formula; symmetry; system; functional; remark; result; experiment
Ni3InN; Pm-3m; -; r²SCAN+SOC; -; DOS near EF (about ±0.4 eV) 0.392 states/eV per atom; -
La8As3P3N; R-3m; neutral La vacancy (5-fold site), 30-atom cell, from the pure elements; DFT (r2SCAN); -; defect formation enthalpy ΔHf 3.27 eV; -
orthorhombic Fr2Te3 (francium telluride); No. 36; (110) face, t_film = 13.9 Å; PET-MAD-S 1.6 (machine-learned potential); -; surface energy σ 0.19 J/m²; -
orthorhombic Pt3Si (platinum silicide); No. 62; -; WC; doubtful: it includes the strain energy of another functional's geometry; enthalpy of formation -0.50 eV atom⁻¹; Pt3Si (phase not stated): formation enthalpy -210.9 kJ/mol, or -0.5464 eV/atom
orthorhombic Sr-Ca-Pd-Ag compound SrCaPd2Ag2; No. 44; -; DFT (PBEsol); -; calculated electronic band gap 0.00 eV; -
monoclinic BaMgN4 (barium magnesium nitride); No. 5; -; OFR2; -; DOS near EF (about ±0.4 eV) 0.538 states/eV per atom; -
rhombohedral ordered AlP0.25Sb0.75; No. 160; neutral Sb_P center, supercell size: 32 atoms, reference: pure elements; DFT (r2SCAN); -; defect formation enthalpy ΔHf 0.46 eV; -
tetragonal Mg-Pt-Al compound MgPt5Al2; No. 139; -; DFT (r2SCAN); -; enthalpy of formation -0.92 eV atom⁻¹; -
tetragonal AgGaSnS4 (silver gallium tin sulfide); No. 82; -; vdW-DF3-opt2; -; "calculated largest gap near EF 1.366 eV; calculated HOMO-LUMO gap 1.366 eV"; -
tetragonal HfTa3C4 (hafnium tantalum carbide); No. 139; neutral V_Ta center (site 2 of 2), supercell of 32 atoms; hybrid DFT (HSE06); -; DOS near EF (about ±0.4 eV) 0.193 states/eV per atom; -
AlN; P42/mnm; -; hybrid DFT (HSE06); -; calculated electronic band gap 5.22 eV; AlN (2H, P63mc): band gap 6.2 eV (300 K)
trigonal Hf2Sn2S5Se3; No. 156; neutral V_S center (site 5 of 5), supercell size: 48 atoms, reference: pure elements; DFT (PBEsol); doubtful: it includes the strain energy of another functional's geometry; defect formation enthalpy ΔHf 4.28 eV; -
rhombohedral cesium hexafluoroaurate(V); No. 166; (11-20) face, t_film = 4.0 Å; r²SCAN+rVV10; -; EA 6.21 eV; -
tetragonal SrGaAlSe4 (strontium gallium aluminum selenide); No. 125; (100) face, t_film = 11.5 Å; DFT (r2SCAN); -; surface energy σ 0.26 J/m²; -
rhombohedral ordered Cd0.5Zn0.5Te; No. 160; neutral Cd_Te center (next to 3 Cd and 1 Zn), -3% biaxial strain in the (0001) plane (cubic {111}), 28-atom supercell; DFT (LDA); doubtful; calculated largest gap near EF 0.411 eV; -
trigonal NaTl2CrCl6 (sodium thallium chromium chloride); No. 164; (11-20) face, t_film = 13.8 Å; hybrid DFT (HSE06); -; ionization energy 7.76 eV; -